Computed values

- monoclinic Si3O2F6 (C2/c): r2SCAN with independent particles and HSE06's gap, where absorption reaches 1 per μm photon energy at which the absorption coefficient reaches 1 μm⁻¹ 2.59 eV
- orthorhombic GaMnY (Pnma): r²SCAN crystallographic density Dx 5.76 g/cm^3, E_compound − E_competing phases 8 meV atom⁻¹, energy of cohesion 3.91 eV/atom, density of states at the Fermi level 0.31 per eV per atom
- Cs6Ta5ReOCl2F32 (P1), (102) surface: r2SCAN+rVV10 (remark: perhaps lowered by a distortion) surface formation energy 0.2 J/m²
- monoclinic SnRb4CsP3 (C2/m): HSE calculated minimum direct band gap 1.43 eV
- hauerite (MnS2), (201) slab: r²SCAN surface formation energy 0.6 J/m²
- β′-MoO3 (001) surface: r²SCAN ionization potential (IP) 8.0 eV [experimental value: MoO3 (Pnma): ionisation energy = 9.5 eV]
- SiO2 (I-42d): r²SCAN bulk modulus 26 GPa [experimental value: SiO2 (amorphous, silica glass): bulk modulus = 37 GPa]
- monoclinic Ni2Ag4Te2O9 (Cm), temperature: 300: Boltzmann equation in PET-OMat, on a structure that the potential relaxed and DFT didn't isotropic average of the lattice thermal conductivity κl at room temperature from MLP-based BTE calculations 0.99 W/m-K, BTE-calculated κ_latt in the direction of easiest heat flow at room temperature (ML interatomic potential) 1.26 W/m-K, lowest principal lattice thermal conductivity (LTC) at room temperature from a phonon BTE calculation with a machine learning potential (MLP) 0.59 W/m-K, anisotropy factor κ_lat(max)/κ_lat(min) at room temperature from the BTE with MLIP force constants 2.12, Tr(κL)/3 of the isotope-pure crystal at room temperature from the phonon Boltzmann equation with an ML interatomic potential 1.00 W/m-K, average phonon linewidth as a percentage of frequency at room temperature from a BTE calculation with a machine learning potential (MLP) 7.98 %
- orthorhombic TaNaK2Se2S2 (Fmm2): r2SCAN+rVV10 volume per atom 28 Å³/atom
- TlMg2SbO6 (R3): r2SCAN+rVV10 elastic shear modulus 78 GPa, E 200 GPa
- orthorhombic SiC (010) surface (Pnma): r²SCAN surface formation energy 2.6 J/m² [experimental value: SiC (hexagonal, P63mc): mean surface energy = 3 J/m²]
- rhombohedral Ru3CuO12 (R3c): r2SCAN+U crystallographic density Dx 3.12 g/cm^3, E_compound − E_competing phases 63 meV atom⁻¹